DFT results

| crystal | space group | case | method | remark | result |
|---|---|---|---|---|---|
| orthorhombic SrAgAl2Si | Imm2 | (010) facet, film thickness 10.9 Å | GGA-PBEsol | - | mean density of states in a window of roughly ±0.2 eV centred on E_F 0.367 states/eV per atom |
| tetragonal LaTaGe | P4/nmm | (100) facet, film thickness 6.1 Å | GGA-PBEsol | - | mean density of states in a window of roughly ±0.2 eV centred on E_F 1.145 states/eV per atom |
| KNbO3 | Pm | Hf substituting for K, 1 in 6 | GGA-PBEsol | - | energy of substitution -0.09 eV |
| monoclinic SnGeO3 | P21/c | isolated sheet, 1-layer-thick film | rVV10 | - | cleavage energy 0.29 J m⁻² |
| PdAu2 | R-3m | (11-20) surface, 5.7 Å film | DFT-LDA | doubtful | vacuum work function 5.29 eV |
| monoclinic BaPt2GeBi | P21/m | (100) facet, film thickness 9.5 Å | GGA-PBEsol | - | surface energy 0.69 J m⁻² |
| MnGa | R-3m | - | r2SCAN+rVV10 | - | mean density of states in a window of roughly ±0.4 eV centred on E_F 0.575 states/eV per atom; spin polarization near the Fermi level -34.56 %; largest atomic spin magnetic moment 3.331 μ_B |
| trigonal Ti3TaIn2 | P-3m1 | (11-20) facet, film thickness 9.3 Å | r2SCAN+SOC | - | computed electronic band gap 0.00 eV |
| monoclinic Mo5Ag | C2/m | neutral missing Mo atom (site 2 of 3), 36-site supercell, μ_Ag at the Ag-rich limit | PET-OMat-S (machine-learned potential) | - | ΔE_f 2.69 eV |
| cubic Fe5Al8 | I-43m | Ru atom occupying a Fe lattice site (13-fold site), 1/10 substitution | r²SCAN | - | mean density of states in a window of roughly ±0.4 eV centred on E_F 0.336 states/eV per atom; spin polarization near the Fermi level -37.70 %; total spin moment per cell 16.25 μ_B; largest atomic spin magnetic moment 2.446 μ_B |
| wolframite-type GaTaO4 | - | Zn atom occupying a Ta lattice site, 1/4 substitution | WC | doubtful: it includes the strain energy of another functional's geometry | energy of substitution 11.08 eV |
| trigonal Pt2InS3 | P-3m1 | - | SevenNet-l3i5 (machine-learned potential) | - | compression modulus 44 GPa |
| monoclinic La4FeRuRh2Ge8 | Cm | - | PET-OMat-S (machine-learned potential) | - | ΔH_f -0.73 eV/atom |
| orthorhombic Ti3Ga5 | Pmmm | Mn atom occupying a Ti lattice site (next to 8 Ga and 4 Ti), 1/12 substitution | r2SCAN+rVV10 | doubtful: it includes the strain energy of another functional's geometry | energy of substitution 0.79 eV |
| tetragonal Nb14ZnSn | P4/mmm | Ta atom occupying a Nb lattice site (site 1 of 5), 1/28 substitution | HSE12s | - | mean density of states in a window of roughly ±0.4 eV centred on E_F 0.892 states/eV per atom |
| monoclinic ZrTi5C6 | C2/m | P atom occupying a C lattice site (site 1 of 2), 1/18 substitution | r²SCAN | - | energy of substitution 0.73 eV |
| hexagonal Hf2Zr7 | P-62m | (10-10) facet, film thickness 14.9 Å | WC | - | mean density of states in a window of roughly ±0.2 eV centred on E_F 1.361 states/eV per atom |
| ZrTi2Sn2Se10 | - | isolated sheet | GGA-PBEsol | - | E_vac − E_CBM 5.41 eV |
| Ga2S2Te | I41md | Ge substituting for S, 1 in 16 | TM | - | computed maximum gap around the Fermi energy 1.771 eV; computed ε(lowest unoccupied) − ε(highest occupied) 1.771 eV |
| tetragonal Co2HfSi2 | I4/mmm | Ag atom occupying a Co lattice site, 1/10 substitution | r²SCAN | - | lattice parameter a 3.721 angstrom; unit cell dimension c 9.684 angstrom; avg. dopant–NN distance (4 neighbors) 2.385 angstrom; volumetric strain based on volume per atom 2.631 % |
| trigonal BaCuO2 | P3121 | (10-10) facet, film thickness 11.4 Å | r²SCAN | - | surface energy 0.73 J m⁻² |
| tetragonal SrAg2GeSi | I4mm | (100) facet, film thickness 6.6 Å | HSE | - | mean density of states in a window of roughly ±0.2 eV centred on E_F 0.268 states/eV per atom |
| SrThBr6 | - | I atom occupying a Br lattice site (next to 2 Th) in a sheet, 1/24 substitution | PET-OMat-S (machine-learned potential) | - | energy of substitution 0.71 eV |
| tetragonal Fe5CoNi4 | P4/mmm | Zn atom occupying a Fe lattice site (site 2 of 3), doped with 20% zinc | MS-B86bl | - | mean density of states in a window of roughly ±0.4 eV centred on E_F 0.620 states/eV per atom; spin polarization near the Fermi level -43.02 %; total spin moment per cell 14.66 μ_B; largest atomic spin magnetic moment 2.758 μ_B |